Computed values

HSE gives interstitial C near the interface of nitrided SiO2 on the polar faces of 4H-SiC (5.9 Å into the 4H-SiC from interface 1, the Si face, (0001), of 4H-SiC against nitrided SiO2, bonded to 1 C + 2 Si at charge +2, bonded to 1 C + 3 Si at charge -2) (remark: one site in one model; its rebonding leaves an atom further out short of a bond; this method missed its lab check) an E_t − E_v (0/-1), 4H-SiC of 2.42 eV, an E_CBM − ε(0/-1) in 4H-SiC of 0.72 eV, an E(0/-1) − E_V, with E_V of amorphous SiO2 of 4.91 eV, a thermodynamic transition level (0/-1), energy below the conduction band minimum of amorphous SiO2 of 2.56 eV, an E_t − E_v (-1/-2), 4H-SiC of 2.57 eV and an E_CBM − ε(-1/-2) in 4H-SiC of 0.57 eV.